First-principles data

Cl at the Σ3 (112)[1-10] symmetric tilt grain boundary in bcc Mo, one solute atom per 0.73 nm² by r2SCAN (remark: not checked against measurements) → free-surface segregation energy from a substitutional site in bulk Mo (negative if bound) (solute left where the cleavage finds it) -5.50 eV